1. HfSnGe2O8 (Cmmm): r2SCAN meta-GGA a 6.473 Å, lattice parameter b 6.583 Å, c-axis length 6.091 Å, ρ 7.299 g cm⁻³, mean nearest-neighbour (NN) spacing 1.927 Å
2. BaVN3 (Cmcm): r2SCAN meta-GGA a 4.229 Å, lattice parameter b 12.79 Å, c-axis length 5.774 Å, ρ 4.900 g cm⁻³, mean nearest-neighbour (NN) spacing 1.827 Å, mean bond length at the V site for 4-fold coordination 1.814 Å
3. W5MoN6 (P-6m2): DFT (PBEsol) a 2.842 Å, c-axis length 17.22 Å, ρ 15.15 g cm⁻³, mean nearest-neighbour (NN) spacing 2.168 Å
4. LaNi3Cu2 (P6/mmm), +2.4% biaxial strain in the (0001) plane: r2SCAN meta-GGA a 5.170 Å, c-axis length 3.863 Å, ρ 8.209 g cm⁻³, mean nearest-neighbour (NN) spacing 2.532 Å, shortest center-to-vertex distance in the Cu coordination polyhedron 2.441 Å, longest Cu–X distance (X = first-shell neighbor) 2.441 Å
5. YGe2NbO8 (I-4m2): r2SCAN meta-GGA a 6.780 Å, c-axis length 6.218 Å, ρ 5.288 g cm⁻³, mean nearest-neighbour (NN) spacing 1.816 Å
6. Mg2SSe (R-3m), +1% biaxial strain in the (0001) plane: r2SCAN meta-GGA a 3.806 Å, c-axis length 18.37 Å, ρ 3.451 g cm⁻³, mean nearest-neighbour (NN) spacing 2.662 Å, shortest center-to-vertex distance in the Mg coordination polyhedron 2.645 Å, longest Mg–X distance (X = first-shell neighbor) 2.712 Å
7. MgScNO (P4/mmm), at 6 GPa: r2SCAN meta-GGA a 3.084 Å, c-axis length 4.328 Å, ρ 4.004 g cm⁻³, mean nearest-neighbour (NN) spacing 2.164 Å, shortest center-to-vertex distance in the Mg coordination polyhedron 2.164 Å, longest Mg–X distance (X = first-shell neighbor) 2.181 Å
8. CaYC4 (Cmmm), +2% uniaxial strain along [001]: r2SCAN meta-GGA a 5.263 Å, lattice parameter b 6.254 Å, c-axis length 5.386 Å, ρ 3.316 g cm⁻³, mean nearest-neighbour (NN) spacing 1.679 Å, shortest center-to-vertex distance in the Y coordination polyhedron 2.487 Å
9. Ti2MoGe2Si4 (C222): r2SCAN meta-GGA a 4.754 Å, lattice parameter b 8.267 Å, c-axis length 6.547 Å, ρ 5.799 g cm⁻³, mean nearest-neighbour (NN) spacing 2.547 Å
10. Mg2Cd3S3Te2 (R3m), -1.6% uniaxial strain along [11-20]: HSE06 hybrid DFT a 4.305 Å, c-axis length 53.14 Å, ρ 4.357 g cm⁻³, mean nearest-neighbour (NN) spacing 2.568 Å, shortest center-to-vertex distance in the S coordination polyhedron 2.447 Å, longest S–X distance (X = first-shell neighbor) 2.597 Å
11. InN (F-43m), -2.4% uniaxial strain along [111]: r2SCAN meta-GGA a 4.985 Å, ρ 6.910 g cm⁻³, mean nearest-neighbour (NN) spacing 2.151 Å, shortest center-to-vertex distance in the In coordination polyhedron 2.151 Å, longest In–X distance (X = first-shell neighbor) 2.162 Å, avg. transverse strain εT 0.617 % [experimental value: unstrained InN (3C, F-43m): a = 4.98 Å (298 K); unstrained InN (cubic, F-43m): density = 6.97 g/cm³ (X-ray)]
12. BaBi2O4 (C2/m): r2SCAN+D3(BJ) a 19.66 Å, lattice parameter b 4.428 Å, c-axis length 6.148 Å, ρ 7.690 g cm⁻³, mean nearest-neighbour (NN) spacing 2.147 Å, lattice parameter β (conventional cell) 92.03 degrees